Calculated properties

- gaseous SbCl2(OSiMe3)⁺, doublet, cation of: dichloro(trimethylsiloxo)antimony: ωB97X-D3(BJ) trimethylsiloxo-ligand Hirshfeld spin population 0.99
- the gas-phase protolysis Al(N(CH3)2)3 + CH3SH → Al(N(CH3)2)2(CH3S) + HN(CH3)2: transition-state theory with Eckart tunneling on ωB97M-V//ωB97X-D3(BJ) (remark: this method missed its lab check on rates; overstated, as the saddle lies below the reactants) log10 P_rxn (per collision, T = 100 °C, high-pressure limit) -3.5, log10 P_rxn (per collision, T = 200 °C, high-pressure limit) -3.9, log10 P_rxn (per collision, T = 300 °C, high-pressure limit) -4.1, log10 P_rxn (per collision, T = 400 °C, high-pressure limit) -4.2
- amorphous mixed oxide of indium, gallium and zinc in the atomic proportions 10:1:1, In atom (with a share of the trapped electrons; neighbours O at 2.16, 2.22, 2.26 and 2.28 Å; nearest metal In at 2.87 Å; 1.91 Å from the defect) at an O vacancy with one H 2.3 Å away (charge -1; as H on metal; the missing O was bonded to 3 In; the metals nearest to the vacant site are In at 1.5 Å, In at 1.9 Å, In at 2.3 Å, In at 3.1 Å and In at 3.5 Å): LAK ΔSCF on r2SCAN geometries (remark: not checked against measurements; a learned potential made the glass; it may ionize in a larger cell; metals trap two of the electrons, and in HSE06 such forms are almost never as stable as charge +1; without the cell's charged background, about 0.2 eV higher per unit of positive charge) In 3d chemical shift in binding energy, referenced to the average of all In sites in the defect-free film -0.14 eV
- HfZrO4 (P-1, triclinic), palladium replacing hafnium (Pd_Hf), ordered alloy: DD-RSH-CAM (remark: a further charge may be stable) maximum stable charge state, q_max 0.00 e, minimum stable charge q_min -4 e